compound & case & functional & remark & indium 3d core-level binding energy minus its mean value in the film without defects [eV] \\
\hline
low-density a-InGaZnO₄ (ρ = 5.24 g/cm³) & In atom (neighbours O at 2.15, 2.21, 2.25, 2.30 and 2.48 Å; H at 1.76 Å; nearest metal Zn at 2.91 Å; 1.76 Å from the defect) at an O vacancy holding two H (charge 0; as two H on metals; the missing O was bonded to 2 Ga and 1 Zn; nearest metals Ga at 1.7 Å, Ga at 1.9 Å, Zn at 3.4 Å, In at 3.9 Å and Ga at 4.1 Å) & LAK ΔSCF on r²SCAN geometries & not checked against measurements; a learned potential made the glass & -0.02 \\